{"formula": "Ca3GeO", "sg": "Pnma", "case": "holes", "xc": "HSE06+SOC", "S at carrier concentration 1e+18 cm⁻³ and T = 300 K [μV K⁻¹]": 354, "S at carrier concentration 1e+19 cm⁻³ and T = 300 K [μV K⁻¹]": 177, "S at carrier concentration 1e+20 cm⁻³ and T = 300 K [μV K⁻¹]": 73}